Computed values

Compound & Space group & System & Functional & Remark & Result \\
\hline
Sn₂Cr₃S₈ & C2/m, no. 12 & - & MACE-MPA-0 (machine-learned potential) & - & Hill shear modulus 28.08 GPa; VRH Young's modulus 71.99 GPa; Poisson's ratio (Hill) 0.282; longitudinal acoustic velocity (polycrystalline average) 4.832 km/s; isotropic aggregate V_S 2.664 km/s; Debye temperature Θ_D from the average sound velocity 320.5 K \\
V₃S₄Se₂ & P3m1, no. 156 & - & r2SCAN+D3(BJ) & - & average volume per atom 18.9 A^3/atom \\
In2Ga2SnO8 & C2/m & - & MACE-MPA-0 (machine-learned potential) & doubtful: it relaxed to a cell whose proportions differ from the given one's by over 8% & Hill shear modulus 37.61 GPa; VRH Young's modulus 98.24 GPa; Poisson's ratio (Hill) 0.306; longitudinal acoustic velocity (polycrystalline average) 4.745 km/s; isotropic aggregate V_S 2.509 km/s; Debye temperature Θ_D from the average sound velocity 353.6 K \\
Nb₂WHfO₈ & Cmmm, no. 65 & - & optB86b-vdW & - & average volume per atom 11.9 A^3/atom \\
VCoGe₂ & P4/nmm, no. 129 & +1% biaxial strain in the (001) plane, other dimensions held & HSE06 & - & near-Fermi-level density of states (DOS, window half-width ≈ 0.2 eV) 0.399 states/eV per atom; energy relative to the unstrained structure 3.208 meV per atom; mean in-plane stress σ_∥ (positive = tensile) 3.729 GPa \\
B₆PAs₃Sb₂ & P3m1, no. 156 & - & PET-OMat-S (machine-learned potential) & - & K_0 119 GPa \\
cubic perovskite KOsO₃ & - & - & HSE06 & - & average volume per atom 11.5 A^3/atom \\
Cs₂TaCl₄I₂ & I4/mmm, no. 139 & - & PET-MAD-S 1.6 (machine-learned potential) & - & K_0 11 GPa \\